DFT results

Ir2Ti2SiGe [P-6m2, no. 187] by r2SCAN meta-GGA (remark: doubtful: the cell and its end members may not have kept one structure) → energy of mixing ΔE_mix (reference states: TiIrGe and TiIrSi, both in space group P-6m2) 6.621 meV per atom